First-principles data

elementary step Ru(CO)3* → Ru(CO)2* + CO* on RuAl(110) with mixed Al/Ru termination | r²SCAN+rVV10//rev-vdW-DF2 (remark: the same calculation in rev-vdW-DF2 missed its lab check; the slab's lower magnetic state isn't used) | forward activation barrier from the adsorbed reactant 0.09 eV
the reaction ScBr3* → ScBr2* + Br* on Al/Sc-terminated Al3Sc(111) precovered with 8.6 CH3 per nm², 1.16 nm² cell | optB88-vdW//rev-vdW-DF2 (remark: the same calculation in rev-vdW-DF2 missed its lab check on clean surfaces' barriers; the layer rearranges into a higher form than its reference, and a lower one may exist; the barrier may be too high, as the path starts above the reactants' lowest state; the saddle has no imaginary mode on a rigid slab) | forward activation barrier from the adsorbed reactant 1.97 eV
the reaction CH3OH* → CH3* + OH* on Ir(111) precovered with 3.1 acac per nm², 1.61 nm² cell, acac: acetylacetonate | r²SCAN+rVV10//rev-vdW-DF2 (remark: the same calculation in rev-vdW-DF2 missed its lab check on clean surfaces' barriers; the layer has a lower arrangement that the search missed; the search may have missed a lower arrangement of the layer; only an estimate, as no saddle converged) | forward activation barrier from the adsorbed reactant 1.33 eV | apparent activation barrier, referenced to the gas-phase reactant 0.81 eV
dissociation of adsorbed Mo(PF3)6 to adsorbed Mo(PF3)5 and PF3 on the Mo(110) surface with CO preadsorbed at a coverage of 8.0 nm⁻², supercell area of 1.75 nm² | optB88-vdW//rev-vdW-DF2 (remark: the same calculation in rev-vdW-DF2 missed its lab check on clean surfaces' barriers) | forward activation barrier from the adsorbed reactant 1.28 eV | apparent activation barrier, referenced to the gas-phase reactant 0.42 eV
reaction AlH(dmap)* → Al(dmap)* + H* on Al-terminated NiAl(100), dmap: 1-dimethylamino-2-propoxide | r²SCAN+rVV10//rev-vdW-DF2 (remark: the same calculation in rev-vdW-DF2 missed its lab check) | forward activation barrier from the adsorbed reactant 0.47 eV
reaction Rh(EtCp)(cod)* → Rh(cyclo[CCH2CH2CHCHCH2CH2CH])(EtCp)* + H* on Rh(211) precovered with 11.2 H per nm², 1.78 nm² cell, cod: 1,5-cyclooctadiene | RPBE//rev-vdW-DF2 (remark: an adsorbate's ring lies on the surface, and has nearly left its metal; the barrier may be too high, as the path starts above the reactants' lowest state; the reactant is unbound in this method, so this means little) | forward activation barrier from the adsorbed reactant 1.25 eV
CC(O)CHC(C)O* dissociating to CCCHC(C)O* + O* on Al/Cu-terminated η2-CuAl(001) (b < c < a) | rev-vdW-DF2 (remark: this method missed its lab check; the surface itself rearranges) | forward activation barrier from the adsorbed reactant 0.96 eV
surface reaction SiFCH3* → SiCH3* + F* over ZrSi2(021), Si-terminated, axes c < a < b | rev-vdW-DF2 (remark: this method missed its lab check; the barrier may be too low, as DFT didn't follow the whole path) | forward activation barrier from the adsorbed reactant 0.48 eV
the reaction AlH(CH3)2* → Al(CH3)2* + H* on Al-terminated θ-CuAl2(001) precovered with 2.2 Me-amd per nm², 1.83 nm² cell, Me-amd: N,N'-dimethylacetamidinate | rev-vdW-DF2 (remark: this method missed its lab check on clean surfaces' barriers; the layer has a lower arrangement that the search missed) | forward activation barrier from the adsorbed reactant 0.56 eV | reverse Ea relative to isolated adsorbed products 0.07 eV | apparent activation barrier, referenced to the gas-phase reactant -1.45 eV
reaction Co(CH2CHCH2)(CO)3* → Co(CH2CHCH2)(CO)2* + CO* on Co/Si-terminated CoSi(100) precovered with 5.1 CH3 per nm², supercell area of 1.56 nm² | optB88-vdW//rev-vdW-DF2 (remark: the same calculation in rev-vdW-DF2 missed its lab check on clean surfaces' barriers) | forward activation barrier from the adsorbed reactant 0.38 eV | apparent activation barrier, referenced to the gas-phase reactant -1.01 eV
reaction C2H4* → 2 CH2* on Al-terminated D023-ZrAl3(110) | r²SCAN+rVV10//rev-vdW-DF2 (remark: the same calculation in rev-vdW-DF2 missed its lab check) | forward activation barrier from the adsorbed reactant 1.71 eV | apparent activation barrier, referenced to the gas-phase reactant 0.63 eV
the reaction Nb(CH3)3Cl2* → Nb(CH3)2Cl2* + CH3* on Si-terminated NbSi2(10-12) precovered with 5.2 I per nm², 1.53 nm² cell | rev-vdW-DF2 (remark: this method missed its lab check on clean surfaces' barriers; the layer rearranges into a higher form than its reference, and a lower one may exist) | forward activation barrier from the adsorbed reactant 2.25 eV | apparent activation barrier, referenced to the gas-phase reactant 1.60 eV
HCOOH* → COOH* + H* on Ru(0001) precovered with 1.3 cod nm⁻², 1.59 nm² cell, cod: 1,5-cyclooctadiene | r²SCAN+rVV10//rev-vdW-DF2 (remark: the same calculation in rev-vdW-DF2 missed its lab check on clean surfaces' barriers) | forward activation barrier from the adsorbed reactant 0.10 eV | reverse Ea relative to isolated adsorbed products 1.22 eV
the reaction Al(EtCp)(CH3)2* → Al(CH3)2* + (EtCp)* on Al-terminated Ni2Al3(10-11) | RPBE//rev-vdW-DF2 (remark: an adsorbate's ring lies on the surface, and has nearly left its metal) | forward activation barrier from the adsorbed reactant 0.36 eV
*CCHCHC(O)CCHCHC → *CCHCHCCCHCHC + *O over Pt(111) | r²SCAN+rVV10//rev-vdW-DF2 (remark: the same calculation in rev-vdW-DF2 missed its lab check) | forward activation barrier from the adsorbed reactant 1.57 eV
elementary step CoH(PF3)4* + * → CoH(PF3)3* + PF3* on Co(0001) | RPBE//rev-vdW-DF2 (remark: it probably has a faster way to split; the saddle is mainly another motion than the bond's breaking; the reactant is unbound in this method, so this means little) | forward activation barrier from the adsorbed reactant 1.01 eV